Calculated properties

AcScO3 [Imma]; r²SCANh; calculated maximum gap around the Fermi energy: 5.547 eV; calculated E_gap (HOMO-LUMO): 5.547 eV
Ti6Al2O [Fm-3m]; HSE06; calculated maximum gap around the Fermi energy: 0.247 eV; calculated E_gap (HOMO-LUMO): 0.247 eV
RhTe6Cl3 [R-3c], neutral Cl interstitial, 40-atom cell; r²SCAN+D3(BJ); calculated maximum gap around the Fermi energy: 1.190 eV; calculated E_gap (HOMO-LUMO): 0.000 eV
SrCu2O2 [Fddd, #70], substitutional selenium on the copper site (Se(Cu)), 1 out of 12; HSE06; calculated maximum gap around the Fermi energy: 1.876 eV; calculated E_gap (HOMO-LUMO): 0.166 eV; total spin moment m_s of the cell: 1 Bohr magnetons; largest atomic spin magnetic moment: 0.324 Bohr magnetons; vs measured: undoped SrCu2O2 (tetragonal, I41/amd): band gap = 3.3 eV (direct)
Cs5AuO2Se [P4/mmm]; HSE06; calculated maximum gap around the Fermi energy: 2.203 eV; calculated E_gap (HOMO-LUMO): 2.203 eV
YTl2InBr6 [R3, #146]; DD-r²SCANH; calculated maximum gap around the Fermi energy: 4.822 eV; calculated E_gap (HOMO-LUMO): 4.822 eV
K2Na2SSe [P4mm, #99], neutral potassium monovacancy (V(K)) (13-fold site), 24-atom supercell; HISS; calculated maximum gap around the Fermi energy: 3.248 eV; calculated E_gap (HOMO-LUMO): 0.000 eV; total spin moment m_s of the cell: 1 Bohr magnetons; largest atomic spin magnetic moment: 0.202 Bohr magnetons
Sn3As2Se6 [P-3, #147], neutral arsenic-on-tin antisite defect (As(Sn)) (8-fold site), 33-atom supercell; HSE06; calculated maximum gap around the Fermi energy: 0.245 eV; calculated E_gap (HOMO-LUMO): 0.000 eV
Al7P4Sb3 [R3, #146]; HSE06; calculated maximum gap around the Fermi energy: 1.886 eV; calculated E_gap (HOMO-LUMO): 1.886 eV
ordered AlP0.625Sb0.375 [Amm2, #38], neutral interstitial phosphorus (P(i)), 32-atom supercell; LDA (remark: doubtful); calculated maximum gap around the Fermi energy: 0.537 eV
In2Ga5P4As3 [Cm, #8]; r²SCAN+D3(BJ); calculated maximum gap around the Fermi energy: 1.220 eV; calculated E_gap (HOMO-LUMO): 1.220 eV
Cs4KCuO2Se [P4/mmm, #123]; SOGGA11; calculated maximum gap around the Fermi energy: 0.995 eV; calculated E_gap (HOMO-LUMO): 0.995 eV
TiGe3O8 [Pmmm, #47], substitutional antimony on the germanium site (Sb(Ge)) (site 2 of 3), 1 out of 9; optPBE-vdW (remark: doubtful); calculated maximum gap around the Fermi energy: 1.486 eV
FeAlF6 [P-31c, #163], neutral aluminum monovacancy (V(Al)), 48-atom supercell; DD-RSH-CAM; calculated maximum gap around the Fermi energy: 6.608 eV; calculated E_gap (HOMO-LUMO): 1.808 eV; total spin moment m_s of the cell: 27 Bohr magnetons; largest atomic spin magnetic moment: 4.294 Bohr magnetons
Al7SiP6As2 [Imm2, #44], intermediate pair configuration; HSE06; calculated maximum gap around the Fermi energy: 1.894 eV; calculated E_gap (HOMO-LUMO): 0.000 eV
Rb2LaBiS4 [P2/m, #10], neutral sulfur monovacancy (V(S)) (next to 1 Bi and 2 La), 32-atom supercell; SOGGA (remark: doubtful); calculated maximum gap around the Fermi energy: 1.130 eV